## Li3In2CoO6 (space group C2/m)
PBEsol results
bulk modulus K: 113 GPa

## Cd2SbPS6 (space group Cm)
PET-MAD-S 1.6+D3(BJ) (machine-learned potential) results
bulk modulus K: 31 GPa

## Na$_{4}$HF$_{3}$ (space group Pm$\bar{3}$m)
r2SCAN+D3(BJ) results
bulk modulus K: 48 GPa

## Na$_{2}$MgMn$_{3}$O$_{8}$ (space group R$\bar{3}$m)
PET-OMat-S (machine-learned potential) results
bulk modulus K: 111 GPa